r²SCAN gives GaRuZn (Cmcm) a density of states within about 0.2 eV of the Fermi energy of 0.399 states/eV per atom, an intraband plasma frequency ωp (isotropic average) of 4.111 eV and a direction-averaged ρλ of 15.27 10⁻¹⁶ Ω m². GGA-PBEsol gives CsN3 (caesium azide) (R-3m) an εs of 5. PBE0 gives ordered SrZr0.5Ti0.5O3 (Pm) (remark: doubtful: it includes the strain energy of another functional's geometry) a mixing energy relative to SrTiO3 and SrZrO3 in the P21/m structure of 8.577 meV/atom. GGA-PBEsol predicts that Ta2HfN (P4/nmm) has a density of states within about 0.2 eV of the Fermi energy of 0.641 states/eV per atom, a G_VRH of 81.70 GPa, an E_Hill of 218.9 GPa, an elastic stiffness coefficient c11 of 295.0 GPa, an elastic stiffness coefficient c12 of 197.9 GPa and an elastic stiffness coefficient c13 of 177.0 GPa.